DFT results

We ran harmonic transition-state theory on rev-vdW-DF2 on the reaction N2H4* → NH2NH* + H* on Ir(111) precovered with 13.6 F per nm² (1.03 nm² cell) (remark: this method missed its lab check on clean surfaces' barriers; any barrier to entering the layer is left out) and found that its log10 of the reaction probability per collision from the gas (300 °C, if the layer doesn't block it) is 0.0.